Computed values

crystal  space group  system  functional  remark  result
orthorhombic CoPd3Ge2  Amm2, orthorhombic  -  RPBE  -  D(E) averaged from about 0.2 eV below to about 0.2 eV above EF 0.886 states/eV per atom; spin polarization around the Fermi energy -50.57 %; largest local spin magnetic moment μ_spin 1.503 μB
orthorhombic W2MoO9  Cmmm, orthorhombic  -  PBE  -  calculated direct band gap 1.005 eV
tetragonal ordered BaHf0.5Ti0.5O3  P4/mmm, tetragonal  external pressure of 8 GPa  PBE  doubtful  hole conductivity effective mass (directional harmonic mean) 1.227 m_0
orthorhombic HfSi2  Fddd, orthorhombic  -  TPSS  -  D(E) averaged from about 0.2 eV below to about 0.2 eV above EF 0.296 states/eV per atom
trigonal ordered NbSe0.75Te1.25  P3m1, trigonal  -  rev-vdW-DF2  -  heat of formation -0.6 eV/atom
tetragonal TiMoCoAu  P4mm, tetragonal  under biaxial strain of +1.6% in the (001) plane  PBE  -  strain component in the direction normal to (001) -1.771 %
rhombohedral InBiSe2  R-3m, rhombohedral  -  PET-OMat-S (machine-learned potential)  -  mean atomic volume 30 Å^3/atom
orthorhombic Fe9PtPdNi  Amm2, orthorhombic  under biaxial strain of -3% in the (100) plane  PBEsol  -  longest Fe–neighbour distance in the first coordination sphere 2.641 Å; strain component in the direction normal to (100) 4.704 %